formula, case, functional, remark, result
"Sr,Mo-codoped polar orthorhombic HfO2 (Pca2₁) with 6.25% Sr and 6.25% Mo on the cation sites", "stress-free, one quasi-random Hf28Sr2Mo2O64 cell, single domain, axis 1 the long one and 3 along the polarization as counted from fluorite", DFT (PBEsol), not checked against measurements, elastic constant C11 312 GPa; elastic constant C22 356 GPa; elastic constant C33 351 GPa; elastic constant C23 120 GPa; elastic constant C13 98 GPa; elastic constant C12 122 GPa
"a-SiO2 (1 OH per 6 Si, Si36O75H6 supercell)", "reaction Si-OH + HBr → Si-Br + H2O of one molecule with one Si-OH bond, at one 1.62 Å bond picked for a low product, with the attacked Si bonded to 4 O, and the leaving O to 1 H and 1 Si at an angle of 118° to the bond, with the molecule beside it, before it reacts", r2SCAN+rVV10, the glass is a bond-switching model, distance from the attacked Si to the leaving O 1.63 Å; distance from the attacked Si to the molecule's Br 4.81 Å; distance from the molecule's Br to the transferred H 1.44 Å; distance from the leaving O to the transferred H 1.93 Å
an N vacancy near the interface of Si3N4 on the polar faces of GaN, "1.4 Å into the GaN from interface 1, the Ga face, (0001), of GaN against Si3N4, at a site bonded to 4 Ga, Fermi level at the VBM of GaN, against N2 molecules", r2SCAN meta-GGA, one site in one model; a lower state of another sort isn't counted; not checked against measurements, formation energy (charge -1) 6.58 eV
"In-Ga-Zn oxide (amorphous, 5:1:6 metal atomic ratio)", "O atom (bonded to 1 In and 2 Zn at 1.88 to 2.12 Å), defect-free, quenched sample 6", HSE06 on r2SCAN geometries, such values missed their lab check; a learned potential made the glass, quadrupole coupling C_Q of ¹⁷O 3.66 MHz